DFT results

RPBE on r2SCAN geometries run on MoP (P-6m2, No. 187), Ta interstitial (Ta_i) (remark: not checked against measurements; it pushes an atom of Mo off its site) finished: Ta defect formation energy (reference: elemental bulk Ta) = 6.59 eV
r2SCAN+rVV10 run on GaF3(01-12) surface with one added formula unit of GaF3, reaction Ga* + 3 F* + 2 C2H6(g) → GaF(C2H5)2(g) + 2 HF(g) at the added Ga atom (originally bonded to 6 F), 2.01 nm² cell (remark: this method missed its lab check on which materials etch) finished: overall ΔE per removed atom = 4.75 eV
HSE06 on r2SCAN geometries run on amorphous In-Ga-Zn-O (In:Ga:Zn = 3:2:1), H atom (neighbours Zn at 1.69 Å (which has 5 O), Ga at 1.77 Å (4 O); nearest O at 2.34 and 2.58 Å) at an O vacancy holding one H (charge -1; as H on metal; the missing O was bonded to 1 In, 2 Ga and 1 Zn; nearest metals Ga at 1.8 Å, In at 1.9 Å, Ga at 2.3 Å, Zn at 2.3 Å and Ga at 3.5 Å) (remark: such values missed their lab check, which had only other elements; a learned potential made the glass; metals trap two of the electrons, and in HSE06 such forms are almost never as stable as charge +1) finished: ²H quadrupole coupling constant C_Q = 0.068 MHz, electric field gradient asymmetry parameter = 0.17
HSE06-D3(BJ)//r2SCAN+rVV10 run on MgF2(110), reaction Mg* + 2 F* + NMe3(g) → Mg vacancy + MgF2(NMe3)(g) at a top Mg atom (originally bonded to 5 F), 1.58 nm² cell (remark: not checked against measurements) finished: overall ΔE per removed atom = 4.62 eV
r2SCAN on r2SCAN+rVV10 geometries run on free-standing (001) slab of polar orthorhombic (Pca21) ZrO2 with 6 cation layers, polar axis c, 1×2 cell, with 2 × (OH⁻ added on the positive face and H⁺ added on the negative face), doped with 2 La for Zr and 1 O vacancy per 53 Å² cell, dopants in the outermost cation layer at the polarization's negative face (remark: not checked against measurements) finished: La doping energy ΔE with uptake of La2O3 (hexagonal) and release of ZrO2 (monoclinic) = -0.725 eV per La
r2SCAN run on zinc-blende InP (F-43m, No. 216), Be–O defect pair (Be_In–O_P), charge 0, atom: In with 1 O at 2.18 Å and 3 P at 2.56 to 2.58 Å, 2.2 Å from the defect finished: In Bader charge q (ground state) = 1.02 e, Bader charge difference Δq of In (defective minus pristine crystal) = 0.20 e
HSE06 run on an O vacancy with added H near the interface of Al2O3 on Ga-terminated GaAs(001), 0.1 Å into the amorphous Al2O3 from interface 1, the upper cation-terminated (001) face of GaAs against Al2O3 (remark: one site in one model; includes a wider rearrangement of the stack; a lower structure may be missing; not checked against measurements) finished: BE w.r.t. free H atom (positive = bound, E_F at GaAs CB edge) = 2.01 eV
TASK on r2SCAN geometries run on MgZnO2 (Pmc21) with 12.5% of the Zn sites occupied by Nb (2.6×10²¹ cm⁻³), ordered alloy, periodic array of neutral dopants, at the undoped r2SCAN lattice, site symmetry m, no spin-orbit coupling (remark: not checked against measurements; the host is distorted throughout the cell; another form is close in energy, and other methods may prefer it) finished: average energy of the spin-minority Nb d-derived level within the conduction band, referenced to the valence-band maximum = 6.01 eV, bottom of the Nb d level in the conduction band in the minority-spin channel, referenced to the valence band maximum = 5.15 eV, upper edge of the minority-spin niobium d level in the conduction band above the valence-band maximum = 6.68 eV, occupation of the minority-spin Nb d state in the CB = 0.0 %, localisation on Nb of the minority-spin Nb d level resonant in the conduction band = 67 %
ωB97X-D3(BJ) run on the product complex of the gas-phase protolysis Pt(CH2CHCH2)2 + CH3CH2OH → Pt(CH2CHCH2)(CH3CH2O) + CH3CHCH2, singlet finished: length of the Pt–C bond that is cleaved in the reaction = 2.18 Å, MBO of the Pt–C bond that breaks in the reaction = 1.07, length of the H–O bond that is cleaved in the reaction = 3.49 Å, MBO of the H–O bond that breaks in the reaction = 0.00, distance between the Pt and O atoms that become bonded in the reaction = 2.00 Å, Mayer bond order (MBO) of the Pt–O bond created during the reaction = 0.65
HSE06 run on interstitial germanium near the interface of a HfO2/SiO2 stack on Si0.75Ge0.25(001) strained to the Si lattice, 1.4 Å into the amorphous SiO2 from interface 4, the lower (001) face of Si0.75Ge0.25 against SiO2, bonded to 3 O at charge +2, bonded to 1 H + 1 O + 2 Si at charge 0, Fermi level at the VBM of Si0.75Ge0.25, against Ge (remark: one site in one model; its depth differs with its charge; not checked against measurements) finished: formation energy for a defect charge of +1 = 2.55 eV
PBEsol run on W at the Σ19 (331)[1-10] symmetric tilt grain boundary in fcc Cu, 0.9 solute atoms per nm² (remark: the same calculation in r2SCAN missed its lab check) finished: minimum segregation energy over all sites, relative to the most stable bulk Cu site (negative if bound) = -0.39 eV
r2SCAN ΔSCF on HSE06 geometries run on m-HfO2(001)/a-SiO2 heterostructure, Hf atom (bonded to 8 O at 2.05 to 2.60 Å; 3.3 Å from the defect's centre; 1.4 Å into the monoclinic HfO2 from the interface) at an O vacancy with added N (charge +2; spin moment 1 μB; 0.3 Å into the amorphous SiO2 from the interface) in a stack (remark: atoms' shifts narrowly missed their lab check; one small model of the interface; the mean of any spin-split line; includes a wider rearrangement of the stack; atoms move off their sites; the frozen core made Hf's shifts 21% too large in test molecules) finished: Hf 4f CLS vs. the average BE in the defect-free m-HfO2 interior = 1.04 eV
r2SCAN molecular dynamics run on H-terminated Si(100)-(2×1) (initially one H per dimer atom) with 3.4 H atoms per nm² replaced by I, recoil ejection of SiI from the surface, kick along the outward normal to the group SiI as a whole, which has 3 Si-Si bonds to the surface and whose Si lies 2.27 Å below the highest atom, 1.18 nm² cell at 0 K, one trajectory after a recoil of 31.27 eV finished: ΔE_pot(t = 62.62 fs) = 7.91 eV, ΔE_pot(t = 72.15 fs) = 8.68 eV, ΔE_pot(t = 140.83 fs) = 10.06 eV
PBEsol ΔSCF on r2SCAN+rVV10 geometries run on pristine GaN(10-10), Mo atom (bonded to 6 F, and to N of the surface) of intact adsorbed MoF6, coverage 1.01 per nm² (remark: its lab check passed, but had no case like this; its calibration, in a metal, may not carry over; less sure, as electrons probably drifted into a level that the hole pulls down; functionals disagree widely; less sure for a transition metal in a compound) finished: E_B(Mo 3d5/2) (adsorbate-free surface E_vac = 0, calibrated to one experimental line) = 237.55 eV
r2SCAN+rVV10 with HSE06 band edges run on Ge4Se3S (P-1), Mo on Ge's site, an ordered alloy, on the 2i site with 1 S + 2 Se neighbours at a mean 2.53 Å, with the pure elements as reservoirs (remark: not checked against measurements) finished: formation energy for E_F in the middle of the band gap = 0.99 eV, thermodynamically stable charge state at E_F = E_VBM + E_g/2 = 0.00 e
PBEsol run on diffusion of the pair of substitutional Si and a vacancy on Ti sites along the Σ13 (510)[001] symmetric tilt grain boundary in rock-salt TiN (remark: not checked against measurements; not relaxed in its magnetic state) finished: activation energy for migration along [001] = 2.44 eV, lowest-direction migration energy relative to bulk = -1.53 eV, migration barrier in the easiest direction minus the bulk's, plus the segregation energy = -2.73 eV
LDA run on rs-AlN with 12.5 cation% Ga and 12.5 cation% Gd, stress-free, one quasi-random Al36Ga6Gd6N48 cell (remark: the same calculation in HSE06 missed its lab check; 4f levels left out) finished: calculated energy gap (counting any defect levels) = 2.29 eV
rev-vdW-DF2 with HSE06 band edges run on InAl3P4 (P-43m, No. 215), Mg interstitial (Mg_i), an ordered alloy, with the pure elements as reservoirs (remark: a lower state may be missing; not checked against measurements) finished: formation energy for E_F in the middle of the band gap = 1.15 eV, thermodynamically stable charge state at E_F = E_VBM + E_g/2 = 2 e
HSE06 run on HfZrO4 (Pc, No. 7), substitutional Au impurity at the Hf site (Au_Hf), net spin 0 μB at charge -1 and 1 μB at charge -2 (remark: such values missed their lab check) finished: Franck–Condon energy E_FC in final charge state -1, from the ground-state geometry of initial charge state -2 = 1.26 eV, Huang–Rhys factor in charge state -1, starting from the geometry of charge state -2 = 23, effective phonon frequency ħΩ for charge state -1 in the -1/-2 configuration coordinate diagram = 49 meV, Franck–Condon energy E_FC in final charge state -2, from the ground-state geometry of initial charge state -1 = 1.34 eV, Huang–Rhys factor in charge state -2, starting from the geometry of charge state -1 = 27, effective phonon frequency ħΩ for charge state -2 in the -1/-2 configuration coordinate diagram = 44 meV
HSE06 run on wurtzite ZnO (P6_3mc, No. 186), substitutional Pd impurity at the Zn site (Pd_Zn), charge +1, spin 3/2, about C3v symmetry, nucleus: Zn with 4 O at 1.96 to 2.01 Å, 3.29 Å from the atom with the most spin, mean of 3 alike (remark: the isotropic part lacks core polarization) finished: smallest-magnitude principal value of the ⁶⁷Zn hyperfine tensor = -1.19 MHz, middle ⁶⁷Zn A-tensor principal value (ordered by magnitude) = -1.60 MHz, ⁶⁷Zn A-tensor principal value (largest by magnitude) = -2.11 MHz
ωB97X-D3(BJ) run on gas-phase protolysis Pt(CH3)(cod)(OH) + H2O → Pt(cod)(OH)2 + CH4, cod: 1,5-cyclooctadiene finished: ΔS_r(T = 298 K, P = 1 bar) = -14.9 J/(mol K), zero-point energy correction to the reaction enthalpy = 1.7 kJ/mol
r2SCAN ΔSCF on r2SCAN+rVV10 geometries run on bare h-La2O3(0001), O atom (bonded to C, and to La of the surface; accepting an H bond from O) of intact adsorbed hexafluoroacetylacetone (enol), coverage 0.83 per nm² (remark: its lab check passed, but had no case like this; the substrate's O line converged slowly) finished: initial-state part of BE(O 1s) − BE(substrate O 1s) = 1.57 eV
HSE06-D3//r2SCAN+rVV10 run on RuCp2 adsorbed on bare monoclinic ZrO2(001), coverage 0.93 per nm², intact (remark: not checked against measurements; the surface is metastable, as it has a lower form; a bond of the surface opens) finished: electronic adsorption energy ΔE_ads, exothermic negative = -1.55 eV
rev-vdW-DF2 run on NH3 adsorbate on Ir(211) with an existing adlayer of 1.6 C5H4Me per nm², 1.82 nm² cell finished: adsorbate net charge from Bader charge analysis = 0.19 e, change in work function due to adsorption = -0.31 eV, highest harmonic vibrational frequency of the adsorbate = 3435 cm⁻¹
r2SCAN molecular dynamics run on InGaAs2, arsenic recoil atom, CuAu-ordered zinc blende structure, bonded to 2 Ga and 2 In, 144-atom cell at 0 K, kicked along [0.53 -1 -0.79], 57° from pointing at a bonded neighbour, on a line that passes 1.5 Å from the In atom 4.7 Å ahead, one trajectory after a recoil of 11.9 eV finished: displacement of the primary knock-on atom from its lattice site at 675.87 fs = 5.42 Å
r2SCAN run on amorphous Ga-Zn oxide (Ga:Zn = 2:1), Zn atom (bonded to 5 O; to 4 O without the defect; 2.64 Å from the defect) at interstitial H (charge +1; as a hydroxyl; nearest metals Zn at 2.4 Å, Ga at 2.4 Å, Ga at 2.5 Å, Zn at 2.6 Å and Ga at 2.7 Å) (remark: not checked against measurements; a learned potential made the glass; without the cell's charged background, about 0.2 eV higher per unit of positive charge; with the core hole its sign may differ) finished: initial-state chemical shift of the Zn 1s binding energy from its mean in the defect-free film = -0.07 eV, initial-state contribution to the Zn 1s binding energy shift, referenced to the same atom with no defect present = 0.47 eV
r2SCAN run on indium gallium oxide (amorphous, 1 In per 5 Ga), O atom (bonded to 3 Ga; 3.16 Å from the defect) at interstitial H (charge -1; as a hydroxyl; nearest metals Ga at 2.6 Å, In at 2.7 Å, Ga at 2.8 Å, Ga at 2.9 Å and Ga at 3.2 Å) (remark: such values missed their lab check; a learned potential made the glass; metals trap two of the electrons, and in HSE06 such forms are almost never as stable as charge +1; includes a lasting rearrangement of the glass) finished: oxygen-17 quadrupolar coupling C_Q = 5.52 MHz, electric field gradient asymmetry parameter = 0.24
r2SCAN ΔSCF on r2SCAN+rVV10 geometries run on Ru(0001) with a quarter monolayer of atomic oxygen adsorbed at hcp hollows in a (2×2) arrangement, surface Ru atom (bonded to 9 Ru, and to I of the adsorbate; 1.2 Å below the adsorbate-free surface's top heavy atom; one of 3 alike) beside intact adsorbed SiI4, coverage 0.99 per nm² (remark: its lab check passed, but had no case like this; at best metastable, as a reacted form is lower) finished: Ru 3d5/2 core-level binding energy relative to E_F (calibrated against one experimental peak) = 279.63 eV, Ru 3d5/2 core-level shift with respect to the substrate line = -0.37 eV, initial-state part of BE(Ru 3d5/2) − BE(substrate Ru 3d5/2) = -0.35 eV, final-state contribution to the Ru 3d5/2 core-level shift relative to the substrate peak = -0.02 eV
HSE06 run on interstitial H in the GeO2/Ge(001) interface region, 2.5 Å into the Ge from interface 2, bonded to 1 O at charge +1, bonded to 1 Ge at charge -1 (remark: one site in one model; a metastable level; includes a wider rearrangement of the stack; not converged with the cell's size; its depth differs with its charge; this method missed its lab check; includes rebonding) finished: mass-weighted displacement ΔQ between charge states +1 and 0 = 18.4 amu^½ Å
HSE06 (relaxed in HSE06) + transition-state theory with r2SCAN prefactors run on hydrogen interstitial defect in a-In-Si-O, In/Si = 5/1, mean over samples (remark: a learned potential made the glass; the activation energy is too high, to judge by measurements on In-Ga-Zn oxides) finished: Arrhenius activation energy of the defect diffusivity (q = +1, 100–400 °C) = 1.33 eV
PBEsol on rescaled r2SCAN geometries run on TiB2 (P6/mmm, No. 191), F at a vacancy trap on the B sublattice (remark: not checked against measurements) finished: log10 of the vacancy-to-host-atom ratio at which half of the fluorine is trapped at 100 °C = -47.2, log10 of the vacancy-to-host-atom ratio at which half of the fluorine is trapped at 400 °C = -26.3, log10 of the vacancy-to-host-atom ratio at which half of the fluorine is trapped at 800 °C = -16.6
RPBE//rev-vdW-DF2 run on the reaction Zr(C2H5)Br3* + H* → ZrBr3* + C2H6* on Al-terminated D023-ZrAl3(110) finished: energy barrier measured from the isolated adsorbed reactants = 0.61 eV